Simulation summary

Crystal & Case & Functional & Remark & Result \\
\hline
amorphous HfO$_2$ slab bearing 6.7 F atoms per nm² of surface & band of the antisymmetric Hf-F stretch of F bonded to two Hf (one mode per cell), 1.2 nm² cell & rev-vdW-DF2 & not checked against measurements; one small patch, and a learned potential made the glass & I$_{IR}$ per cell (E ⊥ surface) 3.4 km/mol \\
β-Si$_3$N$_4$(0001) with 6.0 NH$_2$/nm² and 6.0 NH/nm² & band of the antisymmetric Si-N stretch of NH bonded to two Si (one mode per cell) at the reacting site after the step N-H* + SiPh(OMe)3 → N-SiPh(OMe)2* + MeOH, 1.5 nm² cell & GGA-PBEsol & not checked against measurements; the product may have lower forms; rough, from few k-points & sum of the two in-plane components of the infrared intensity per cell 47 km/mol \\
amorphous SiO$_2$ slab bearing 4.1 OH per square nanometer of surface & band of the Mo-Cl stretch of Cl bonded to Mo (one mode per cell) at the reacting site after the step O-H* + O-MoCl4* → (O)2MoCl3* + HCl (earlier: MoCl5 binds at O-H and loses Cl as HCl), 1.5 nm² cell & rev-vdW-DF2 & not checked against measurements; one small patch, and a learned potential made the glass; another conformer than in r2SCAN+rVV10; the product may have lower forms; less sure, as it couples to atoms that were held & I$_{IR}$ per cell (E ⊥ surface) 41 km/mol \\
2×1-reconstructed (100) face of silicon with one hydrogen atom chemisorbed on every dimer atom & band of the umbrella of CH3 bonded to N (2 modes per cell) at the reacting site after the step Si-H* + Mo(NtBu)2(NMe2)2 → Si-Mo(NtBu)2(NMe2)* + HNMe2, 1.2 nm² cell & rev-vdW-DF2 & not checked against measurements; the product may have lower forms & I$_{IR}$ per cell (E ⊥ surface) 0.8 km/mol \\
amorphous InGaZnO$_4$ slab bearing 6.9 OH per square nanometer of surface & band of the bend of OH bonded to Ga and In (the lower in wavenumber of 2 such; one mode per cell) at the reacting site before the step O-H* + O-SiH3* → (O)2SiH2* + H2 (earlier: SiH3(NiPr2) binds at O-H and loses NiPr2 as HNiPr2), 1.2 nm² cell & GGA-PBEsol & not checked against measurements; one small patch, and a learned potential made the glass; less sure, as it couples to atoms that were held & I$_{IR}$ per cell (E ⊥ surface) 13 km/mol \\
bare Mo(110) surface & band of the W-F stretch of F bonded to W (one mode per cell) at the reacting site after the step WF5* → WF4* + F* (earlier: WF6 dissociates at its bond to F), 1.1 nm² cell & r2SCAN+rVV10 & not checked against measurements; other bonds also changed, which the equation doesn't show; the product may have lower forms & I$_{IR}$ per cell (E ⊥ surface) 40 km/mol \\
bare (0001) surface of α-Al$_2$O$_3$ & band of the Al-O stretch of O bonded to three Al and Hf (mixed with the antisymmetric Al-O stretch of O bonded to three Al and Hf; Hf-O stretch of O bonded to three Al and Hf; one mode per cell) at the reacting site after the step HfCl4 → HfCl3* + Cl*, 1.4 nm² cell & rev-vdW-DF2 & not checked against measurements; other bonds also changed, which the equation doesn't show; the product may have lower forms & I$_{IR}$ per cell (E ⊥ surface) 66 km/mol \\
Ru(0001) with 0.25 ML of O in hcp hollows, (2×2) & band of the up-and-down vibration of H bonded to three Ru (one mode per cell) at the reacting site after the step MeOH → OMe* + H* (MeOH dissociates at a bond to H), 1.0 nm² cell & rev-vdW-DF2 & not checked against measurements; the product may have lower forms & I$_{IR}$ per cell (E ⊥ surface) 0.8 km/mol \\
clean Ge(100)-p(2×2) with buckled dimers & band of the C-C stretch of CH3 bonded to C (mixed with the N-C stretch of CH2 bonded to C and N; the 3rd highest in wavenumber of 3 such; one mode per cell) at the reacting site after the step Hf(NEtMe)4 → Hf(NEtMe)3* + NEtMe*, 1.3 nm² cell & r2SCAN+rVV10 & not checked against measurements; the product may have lower forms & I$_{IR}$ per cell (E ⊥ surface) 2.0 km/mol \\
bare Ir(111) surface & band of the C-C stretch of CH2 bonded to C and Ir (one mode per cell) at the reacting site after the step Ru(EtCp)2 → C14H17Ru* + H* (Ru(EtCp)2 dissociates at a C-H bond of an ethyl's CH3), 1.0 nm² cell & rev-vdW-DF2 & not checked against measurements; the product may have lower forms & I$_{IR}$ per cell (E ⊥ surface) 0.3 km/mol \\
hydroxylated monoclinic ZrO2(-111), with 4.5 bridging OH per nm² & band of the bend of OH bonded to Hf and Zr (mixed with the Hf-O stretch of OH bonded to Hf and Zr; the lower in wavenumber of 2 such; one mode per cell) at the reacting site after the step O-H* + HfCl4 → O-HfCl3* + HCl, 1.3 nm² cell & GGA-PBEsol & not checked against measurements; the product may have lower forms & I$_{IR}$ per cell (E ⊥ surface) 28 km/mol \\
(10$\bar{1}$0) face of GaN whose topmost Ga atoms each carry one NH$_2$ and whose topmost N atoms each carry one H & band of the wag of NH2 bonded to Ga (mixed with the rock of NH2 bonded to Ga; the higher in wavenumber of 2 such; one mode per cell) at the reacting site after the step N-H* + HfCl4 → N-HfCl3* + HCl, 1.0 nm² cell & GGA-PBEsol & not checked against measurements; the product may have lower forms & I$_{IR}$ per cell (E ⊥ surface) 1.8 km/mol \\
bare Rh(111) surface & band of the C-C stretch of CH3 bonded to C (one mode per cell) at the reacting site before the step Et* + H* → C2H6 (earlier: C2H6 dissociates at a bond to H), 1.0 nm² cell & r2SCAN+rVV10 & not checked against measurements & I$_{IR}$ per cell (E ⊥ surface) 0.3 km/mol \\
(111) surface of MgO, hydroxylated with 13.1 bridging OH per nm² & band of the bend of OH bonded to three Mg (the 2nd highest in wavenumber of 4 such; one mode per cell) at the reacting site after the step O-H* + Hf(NMe2)4 → O-Hf(NMe2)3* + HNMe2, 0.9 nm² cell & GGA-PBEsol & not checked against measurements; the product may have lower forms & I$_{IR}$ per cell (E ⊥ surface) 0.0 km/mol \\